PBEsol predicts that a (010)-oriented surface of rubidium sodium manganese oxide (Rb₂NaMnO₄) in #11 (film thickness 8.9 Å) has a CBM depth below vacuum of 2.73 eV.